RPBE on rescaled rev-vdW-DF2 geometries gives substitutional Cl at a top-layer Si site of the Si-terminated IrSi(011) surface (axes b < a < c, Cl relaxes off the site) (remark: the same calculation in rev-vdW-DF2 missed its lab check on pure metals; reference state: a whole plane shifted sideways, so it may depend on the slab's size) a segregation energy (from the like site 4.5 Å deep, negative if this site is favored) of -3.05 eV. r²SCAN+rVV10 on rescaled rev-vdW-DF2 geometries gives the Co/Si-terminated CoSi(100) slab with C substituted for one of its top-layer Si atoms (remark: the same calculation in rev-vdW-DF2 missed its lab check on pure metals; the slab may have a lower magnetic state) a segregation energy (from the like site 4.4 Å deep, negative if this site is favored) of -1.37 eV. RPBE on r²SCAN geometries predicts that Hf substituting for Ru at the (110) antiphase boundary in ruthenium aluminide (RuAl) [Pm-3m] (with a shift of 1/2[1-11], after sliding sideways from the ideal structure) (remark: not checked against measurements) has a segregation energy (on the site nearest the fault plane, negative if bound) of 0.042 eV and a segregation energy (on the lowest site near the fault, negative if bound) of -0.032 eV. PBEsol on r²SCAN geometries gives manganese replacing gallium at the prismatic stacking fault on the (11-20) plane in gallium nitride (GaN) [P63mc] (with a shift of 1/2[1-101], charge -1) (remark: not checked against measurements) a segregation energy (on the site nearest the fault plane, negative if bound) of -0.199 eV.